DFT results

compound; symmetry; case; theory; remark; E_form [eV]
Mg2LaSi2; I4/mmm; neutral La-on-Mg antisite, 25-atom cell, from the pure elements; DFT-HSE06; doubtful: it includes the strain energy of another functional's geometry; 0.8
Sc₄BBrCl₄; C2/m; neutral interstitial B (Bᵢ), pure-element reservoirs, 30-atom supercell; DFT-r2SCAN; -; 1.2
Sc₄Pd₂Al; R3̄m; neutral vacancy on the Pd sublattice (V_Pd), pure-element reservoirs, 28-atom supercell; SevenNet-l3i5 (machine-learned potential); -; 2.6
Ni2Ge; P-62m; neutral Ge-on-Ni antisite (13-fold site), 27-atom cell, Ge-rich; DFT-HSE06; doubtful: it includes the strain energy of another functional's geometry; 0.7
ZnGa₂GeO₆; P3̄m1; neutral Ga-on-Zn antisite defect (Ga_Zn), pure-element reservoirs, 40-atom supercell; DFT (LDA); doubtful: it includes the strain energy of another functional's geometry; -1.4
Mn₂Pd₉Ag; P4/mmm; neutral vacancy on the Mn sublattice (V_Mn), pure-element reservoirs, 48-atom supercell; DFT-PBEsol; -; 2.1
Cs₅CuO₂Te; P4/mmm; neutral vacancy on the Cu sublattice (V_Cu), pure-element reservoirs, 36-atom supercell; r2SCAN+D3(BJ); -; 2.3
CuPt-ordered GaP₀.₅As₀.₅; -; neutral Ga-on-P antisite defect (Ga_P), pure-element reservoirs, 28-atom supercell; PBEsol+D3(BJ); -; 2.4
Pd₄Zn₂GaSn; P4/mmm; neutral Pd-on-Zn antisite defect (Pd_Zn) (14-fold site), pure-element reservoirs, 32-atom supercell; r2SCAN+SOC; -; -0.4
Ag₂PbGeS₄; Ama2; neutral Ge-on-Pb antisite defect (Ge_Pb), pure-element reservoirs, 32-atom supercell; DFT-HSE06; doubtful: it includes the strain energy of another functional's geometry; 1.1
MgNbRuAl; F4̄3m; neutral Mg-on-Ru antisite defect (Mg_Ru), pure-element reservoirs, 32-atom supercell; MACE-MPA-0 (machine-learned potential); -; 2.8
Zr₂PdS₄; I4₁/amd; neutral vacancy on the S sublattice (V_S), pure-element reservoirs, 28-atom supercell; DFT-HSE06; doubtful: it includes the strain energy of another functional's geometry; 3.6
RuPt₂Ni₂Al₅; P4mm; neutral vacancy on the Ni sublattice (V_Ni) (14-fold site), pure-element reservoirs, 40-atom supercell; DFT-HSE06; doubtful: it includes the strain energy of another functional's geometry; 1.4
LaGe₂NbO₈; I4̄; neutral vacancy on the Ge sublattice (V_Ge) (site 2 of 2), pure-element reservoirs, 60-atom supercell; DFT-PBEsol; -; 8.4
InAl₃AsSb₃; Amm2; neutral As-on-In antisite defect (As_In), pure-element reservoirs, 32-atom supercell; DFT (LDA); doubtful: it includes the strain energy of another functional's geometry; 1.5
InAu₂Sb; Pm; neutral vacancy on the Au sublattice (V_Au) (next to 2 Au, 4 In and 2 Sb), pure-element reservoirs, 32-atom supercell; DFT-r2SCAN; -; 0.5